Computed values

nickel monosilicide (NiSi) in Pnma, randomly placed W atoms on Ni sites, 12.0 per 100 lattice sites, or 24% of the Ni sites | PBEsol (remark: a cell changed shape, which a film might not allow) | typical W–W NN distance: 2.68 angstrom | typical nearest-neighbor distance from W to Ni: 2.73 angstrom | typical nearest-neighbor distance from W to Si: 2.44 angstrom | typical Ni–Ni NN distance: 2.69 angstrom | typical nearest-neighbor distance from Ni to Si: 2.29 angstrom | typical Si–Si NN distance: 2.58 angstrom
Ti60W15N25 (amorphous), melt-quenched | PBEsol (remark: a learned potential made the glass) | characteristic distance from W to its nearest W neighbour: 2.67 angstrom | typical distance from W to its nearest N neighbor: 2.17 angstrom | typical distance from W to its nearest Ti neighbor: 2.59 angstrom | characteristic distance from N to its nearest N neighbour: 2.88 angstrom | typical distance from N to its nearest Ti neighbor: 2.00 angstrom | characteristic distance from Ti to its nearest Ti neighbour: 2.70 angstrom